Calculated properties

monoclinic Ni3Rh (C2/m, monoclinic) by r²SCAN -> interband ε2 at 0.5 eV 100, interband ε2 at 0.75 eV 63, interband ε2 at 1 eV 51, interband ε2 at 1.25 eV 45, interband ε2 at 1.5 eV 38, interband ε2 at 2 eV 27